Calculated properties

MoReS2Te2 in P3m1, -4.5% biaxial strain in the (0001) plane by DFT (LDA) → density of states N(E) averaged over approximately EF ± 0.2 eV 0.316 states/eV per atom
Ag5FCl4 in I4/mmm by GFN1-xTB (tight binding) → me* 1.02 m_0
CrOBr, sheet, on the lattice of CrOCl by DFT (PBEsol) → me* 0.87 m_0
NbSiC2 in P3m1 by PET-OMat-S (machine-learned potential) → cell volume per atom 12.5 A^3/atom